First-principles data

| formula | case | theory | remark | oxygen 1s ionisation energy referred to the adsorbate-free surface's vacuum level after calibration against a single measured line [eV] | binding energy offset of the oxygen 1s photoemission peak from the substrate's own peak [eV] |
|---|---|---|---|---|---|
| SiO2 (amorphous, dried, strained and exposed Si, free OH: 1.4/nm²) | surface O atom (bonded to 3 Si; 3.7 Å below the adsorbate-free surface's top heavy atom) beside reacted SiHCl3 (split into Cl3Si (on O) and H (on Si)), coverage 0.69 per nm² | HSE06 ΔSCF on r2SCAN+rVV10 geometries | its lab check passed, but had no case like this; one small patch, and a learned potential made the glass; the surface is metastable, as it has a lower form; other products may be lower | 539.05 | 0.89 |